First-principles data

K2YRuO6 (Fm-3m) was studied in PET-OMAD-S (machine-learned potential), where its shear modulus (Hill average) equals 63.94 GPa, its Young's modulus (Hill average) equals 162.9 GPa, its elastic constant C11 equals 271.0 GPa, its elastic constant C12 equals 44.52 GPa, its elastic constant C44 equals 42.76 GPa and its Poisson's ratio (Hill average) equals 0.274.
HgGa4As4Te (R3m) was studied in PET-OMat-S (machine-learned potential), where its shear modulus (Hill average) equals 26.62 GPa, its Young's modulus (Hill average) equals 68.25 GPa, its elastic constant C11 equals 91.46 GPa, its elastic constant C12 equals 30.03 GPa, its elastic constant C13 equals 29.11 GPa and its elastic constant C33 equals 112.1 GPa.
Within MACE-MPA-0 (machine-learned potential), Gd2MnCo2 (Immm) (remark: not the ground state) is found to have a shear modulus (Hill average) of 26.05 GPa, a Young's modulus (Hill average) of 70.07 GPa, a Poisson's ratio (Hill average) of 0.345, a longitudinal speed of sound in a polycrystal of 3.549 km/s, a transverse speed of sound in a polycrystal of 1.728 km/s and an elastic Debye temperature of 218.4 K.
AlIn2Se2S2 (C2/m) was studied in PET-OMat-S (machine-learned potential), where its shear modulus (Hill average) equals 28.72 GPa, its Young's modulus (Hill average) equals 71.56 GPa, its highest zone-centre vibration of the computed cell equals 251.2 cm⁻¹, its energy of mixing from In3Se2S2 and Al3Se2S2 in the C2/m structure equals 36.58 meV/atom, its Poisson's ratio (Hill average) equals 0.246 and its longitudinal speed of sound in a polycrystal equals 4.145 km/s.
Eu3Bi2 (P-3m1) was studied in SevenNet-0 (machine-learned potential), where its shear modulus (Hill average) equals 7.21 GPa, its Young's modulus (Hill average) equals 19.99 GPa, its elastic constant C11 equals 40.14 GPa, its elastic constant C12 equals 25.58 GPa, its elastic constant C13 equals 23.65 GPa and its elastic constant C33 equals 39.14 GPa.
Within PET-OMat-S (machine-learned potential), La2Co4B2SiGe (Amm2) is found to have a shear modulus (Hill average) of 66.25 GPa, a Young's modulus (Hill average) of 166.4 GPa, a highest zone-centre vibration of the computed cell of 577.0 cm⁻¹, an energy of mixing from LaCo2BGe and LaCo2BSi in the I4mm structure of 1.881 meV/atom, a Poisson's ratio (Hill average) of 0.256 and a longitudinal speed of sound in a polycrystal of 5.387 km/s.
Within PET-MAD-S 1.6 (machine-learned potential), SrCdSi (I-4m2) is found to have a shear modulus (Hill average) of 30.12 GPa, a Young's modulus (Hill average) of 74.45 GPa, an elastic constant C11 of 76.63 GPa, an elastic constant C12 of 29.59 GPa, an elastic constant C13 of 24.93 GPa and an elastic constant C33 of 115.7 GPa.
Within PET-OMAD-S (machine-learned potential), Sc2In3GaN6 (C2/m) is found to have a shear modulus (Hill average) of 98.90 GPa, a Young's modulus (Hill average) of 251.2 GPa, a Poisson's ratio (Hill average) of 0.270, a longitudinal speed of sound in a polycrystal of 6.689 km/s, a transverse speed of sound in a polycrystal of 3.753 km/s and an elastic Debye temperature of 549.5 K.
Hf3Fe2CoPt6 (C2/m) was studied in MACE-MPA-0 (machine-learned potential), where its shear modulus (Hill average) equals 110.6 GPa, its Young's modulus (Hill average) equals 287.0 GPa, its highest zone-centre vibration of the computed cell equals 207.4 cm⁻¹, its energy of mixing from HfCoPt2 and HfFePt2 in the P4/mmm structure equals 1.643 meV/atom, its Poisson's ratio (Hill average) equals 0.297 and its longitudinal speed of sound in a polycrystal equals 4.760 km/s.
Al3BN2P2 (Cm) was studied in PET-OMat-S (machine-learned potential), where its shear modulus (Hill average) equals 73.54 GPa, its Young's modulus (Hill average) equals 186.0 GPa, its Poisson's ratio (Hill average) equals 0.265, its Vickers hardness (empirical estimate) equals 11.11 GPa, its longitudinal speed of sound in a polycrystal equals 9.005 km/s and its transverse speed of sound in a polycrystal equals 5.094 km/s.
Within PET-OMAD-S (machine-learned potential), MgGeO3 (C2/m) is found to have a shear modulus (Hill average) of 79.29 GPa, a Young's modulus (Hill average) of 196.1 GPa, a Poisson's ratio (Hill average) of 0.237, a longitudinal speed of sound in a polycrystal of 7.214 km/s, a transverse speed of sound in a polycrystal of 4.236 km/s and an elastic Debye temperature of 630.7 K. Experimentally, MgGeO3 (ilmenite structure, R-3) has a longitudinal speed of sound of 7.97 km/s (polycrystal) and a transverse speed of sound of 4.21 km/s (polycrystal).
AuAlTe2 (I-42d) was studied in SOGGA, where its shear modulus (Hill average) equals 19.51 GPa, its Young's modulus (Hill average) equals 52.73 GPa, its elastic constant C11 equals 76.12 GPa, its elastic constant C12 equals 50.62 GPa and its elastic constant C13 equals 51.25 GPa.